crystal	space group	case	functional	remark	E_form [eV per atom]
In2AlGaSb4	Pm	1 + 1 superlattice	SCAN	doubtful: it includes the strain energy of another functional's geometry	-0.16
Li3PSe2S2	Fmm2	m/n superlattice, m = 1, n = 1	WC	doubtful: it includes the strain energy of another functional's geometry	-0.84
ordered Hf0.5Zr0.5Co2	F-43m	m/n superlattice, m = 1, n = 1	PET-OMat-S (machine-learned potential)	-	-0.35
HfNbVTiSi8	Cm	m/n superlattice, m = 1, n = 1	PBEsol	-	-0.53
lithium gold palladium oxide LiAuPdO2	Imm2	-	SevenNet-0 (machine-learned potential)	-	-0.63
Sr2Ca2As2O	I4/mmm	1 + 1 superlattice	r2SCAN	-	-1.79
HfZrGeSiS2	Pmm2	m/n superlattice, m = 1, n = 1	PBEsol	-	-1.26
ZrAsBr	-	ultrathin sheet	PET-OMat-S+D3(BJ) (machine-learned potential)	-	-0.92
Au-Cu-Sn compound AuCuSn	I4/mmm	-	r2SCAN	-	-0.07
Zn3S2Se	R3	-	PBEsol	-	-0.75
Ni-Pt-Ag-Cu compound NiPtAg2Cu4	P4/mmm	m/n superlattice, m = 1, n = 1	PBEsol	-	0.05
molybdenum tantalum sulfide MoTaS4	P-6m2	-	rev-vdW-DF2	doubtful: it includes the strain energy of another functional's geometry	-1.15